amorphous BaO on GaN
functional: dielectric-dependent PBE0
remark: a learned potential made the glass
computed insulator gap: 3.696 eV

Fm-3m ScSe(100) on P-3m1 CaCd2As2(0001)
functional: r²SCAN+rVV10
shortest distance across: 2.82 Å
interface dipole: -0.32 eV

Si3Ge(112) [diamond structure (110)] on a gadolinium orthogallate (001) substrate
functional: r²SCAN+rVV10
work of separation: 1.99 J/m²
shortest distance across: 1.77 Å
interface dipole: 1.80 eV

magnesium tungstate (010)/calcium metaantimonate (11-20)
functional: r²SCAN+rVV10 with HSE06 band edges
valence offset (film less substrate): 0.47 eV
conduction offset (film less substrate): 0.48 eV